1. Pr5W10Si10C3 (Cmmm): r²SCAN density 9.88 g/cc, E_compound − E_competing phases 27 meV per atom, DOS(EF) 0.39 per eV per atom
2. Bi2TeSe (R-3m): r²SCAN+rVV10 a-axis plasma energy ħω_p 8.15 eV, plasma frequency for light polarized along b 8.15 eV, intraband plasma frequency for c-axis polarisation 5.93 eV, maximum plasma frequency over all directions 8.15 eV
3. Mg2SnGeN4 (Pmn21): HSE average volume per atom 13 A^3/atom
4. Ta3WNi4B4 (Pmn21): Meep, on r²SCAN photomask dense-line image contrast 96.0 %, mask's best-focus shift between two pitches 5.3 nm
5. NbSbO5 (Cc): HSE calculated direct band gap 4.15 eV, calculated fundamental gap including spin–orbit effects 4.16 eV, density 5.95 g/cc, E_compound − E_competing phases 10 meV per atom
6. yttrium niobate (P2/c): r²SCAN static dielectric constant 17
7. Mo2Ga3Al7 (P321): r²SCAN magnetic moment per atom 0.0 μB per atom
8. NaCuAl2Te4 (C2): r²SCAN+rVV10 bulk modulus B0 40 GPa
9. YRe2AlC (Cmcm), (100) face: r²SCAN surface energy σ 2.1 J m-2
10. CdZnGe2As4 (I-4): r²SCAN+rVV10 E_form -0.2 eV/atom
11. Nb6GeSb (Pm-3): r²SCAN average volume per atom 18 A^3/atom
12. K2Ta4O11 (R-3c), no spin: r²SCAN modulus of rigidity 51.7 GPa, E 142 GPa